Simulation summary

- OH-terminated α-cristobalite SiO2(101) with 4.9 single Si-OH groups per nm², band of the antisymmetric deformation of CH3 bonded to Si (6 modes per cell) at the reacting site before the step O-SiMe3* + ZnEt2 → O-ZnEt* + SiMe3Et (earlier: SiMe3(NMe2) binds at O-H and loses NMe2 as HNMe2), 1.6 nm² cell: r²SCAN+rVV10 (remark: such values missed their lab check in r2SCAN+rVV10) intensity-weighted band centre (harmonic) 1455 cm^-1, harmonic wavenumber after deuteration (H → D) 1049 cm^-1